Simulation summary

When InSb3Se6 (R3m) is calculated with hybrid DFT (HSE06), the calculated bandgap is 0.5 eV.

When RbInH2 (Cmcm) is calculated with evGW0, the calculated bandgap is 2.1 eV.

When MgSb4O8 (P1) is calculated with DD-r²SCANH with spin-orbit coupling, the calculated bandgap is 4.5 eV.

We ran DFT (r2SCAN) on MgCuZn (Imma) and found that its calculated bandgap is 0.0 eV.

We ran r²SCANh on Cu2CdO4 (I41/a) and found that its calculated bandgap is 1.4 eV.

When Sr7V4Te12O41 (P-1) is calculated with hybrid DFT (HSE06), the calculated bandgap is 4.0 eV.

We ran r²SCANh on Ge2Te3 (P-31m) and found that its calculated bandgap is 0.0 eV.

When Pt3Te8 (R-3) is calculated with r²SCAN+rVV10, the calculated bandgap is 0.0 eV.

When Li2C2N8·2H2O (P-1) is calculated with DD-r²SCANH, the calculated bandgap is 7.6 eV.

When MnFe3Ni6 (P21/m) is calculated with DFT (r2SCAN), the calculated bandgap is 0.0 eV.

When Y24Al7MoO48 (P1) is calculated with hybrid DFT (HSE06), the calculated bandgap is 2.3 eV.

We ran DFT (r2SCAN) on Ir32In15AlB32 (C2/m) and found that its calculated bandgap is 0.0 eV.